the transition state of the gas-phase protolysis Cu(hfac)(vtms) + HI → Cu(vtms)I + Hhfac, singlet path; Hhfac: hexafluoroacetylacetone (enol), hfac: hexafluoroacetylacetonate, vtms: vinyltrimethylsilane, SiC5H12 | ωB97X-D3(BJ) | magnitude of the imaginary frequency: 433 cm-1 | total Hirshfeld charge on the first reactant's atoms: 0.02 e
bare Si(100), with buckled dimers (p(2×2)), reaction H2O → OH* + H* (dissociative adsorption), 1.18 nm² cell | r²SCAN+rVV10 (remark: not checked against measurements; the path was followed in a higher electronic state) | reaction energy (from the separated reactants to the product): -2.63 eV